First-principles data

- AlMnLa (space group Amm2): r2SCAN energy of formation -0.23 eV per atom
- SiNBr (space group Pca2_1): r2SCAN density 3.48 g/cm³, energy above competing phases 7 meV/atom, cohesive energy 4.72 eV/atom
- ZnFe6Ge6 (space group P6/mmm): r2SCAN largest atomic moment 2.51 μB, magnetisation 0.00 T, size of the spin polarisation at Fermi level 0.0 %, lead of parallel spins over the best other order -41 meV per magnetic atom
- MgH6C2O6S2 (space group P-3), orbitals: C H Mg O S: r2SCAN+rVV10 share of O p at the top of a free layer's filled states 97 %, share of S s at the top of a free layer's filled states 0.0 %, share of S p at the top of a free layer's filled states 0.0 %, share of C s at the bottom of a free layer's empty states 12 %, share of C p at the bottom of a free layer's empty states 0.0 %, share of H s at the bottom of a free layer's empty states 26 %
- Fe4K3Cl12 (space group P1): r2SCAN+U+rVV10 energy of formation -1.49 eV per atom
- Li2CaGe (space group Pmmn): r2SCAN energy of formation -0.52 eV per atom
- ZrCuSiAs (space group P4/nmm): r2SCAN+rVV10 volume 16.0 Å³ per atom
- FeBa2O3 (space group P1): r2SCAN+U density 5.69 g/cm³, energy above competing phases 159 meV/atom